Formula, Case, Functional, Remark, Mo-Cl separation at the saddle point for the dissociating bond [angstrom], TS imaginary mode frequency with a frozen slab (absolute value) [cm^-1], q_Bader(ads) at the TS [e], Zero-point vibrational energy correction to the forward reaction barrier [eV]
formation of Mo* and Cl* from MoCl* on the Mo(110) surface with I preadsorbed at an areal density of 6.2 nm⁻², 1.12 nm² cell, rev-vdW-DF2, "the barrier may be too high, as the path starts above the reactants' lowest state", 3.08, 27, -0.22, 0.00
the reaction MoO(NH2)Cl2* → MoO(NH2)Cl* + Cl* on Mo/N-terminated β-Mo2N(001), -, rev-vdW-DF2, the program warned about an electronic state, 3.41, 74, -1.35, -0.03